Compound, Space group, Case, Functional, Result
Mg3Sc3CuGe2, P31m, "Ge-site Sb, on 1 of 6 sublattice sites", DFT-PBEsol, average DOS within approximately ±0.4 eV of the Fermi level 0.545 states/eV per atom
MoVS3Te, P-6m2, "Mo-site Re (next to 6 S), on 1 of 6 sublattice sites", HSE06+D3(BJ), average DOS within approximately ±0.4 eV of the Fermi level 0.206 states/eV per atom; spin polarisation in the vicinity of the Fermi level 29.32 %; M_tot per cell 6.979 μ_B; largest single-site spin moment (m_max) 1.253 μ_B
BaSi6, Cmcm, -, SOGGA, average DOS within approximately ±0.4 eV of the Fermi level 0.348 states/eV per atom
NbW3S5Te3, P3m1, "neutral Te vacancy defect (site 3 of 3), cell size N_atoms = 36", HSE03, average DOS within approximately ±0.4 eV of the Fermi level 0.144 states/eV per atom